Compound  Symmetry  System  Method  Remark  Result
interstitial Rh atom in fluorinated silicate glass (SiOF) containing 7% F  -  charge state +2, ground-state site in each structural model, averaged over models  r²SCAN  this method missed its lab check; the glass is a bond-switching model  distance from Rh to its nearest atom 2.05 Å
tungsten  Im-3m, cubic  Rh solute substituting for W at the edge dislocation with Burgers vector 1/2⟨111⟩, dislocation with b = 1/2⟨111⟩ lying along ⟨112⟩ in the (110) slip plane, defect–image distance 7.7 Å along the line  PBEsol  -  distance from Rh to its nearest atom (in the bulk) 2.75 Å; Löwdin charge of Rh (in the bulk) 0.23 e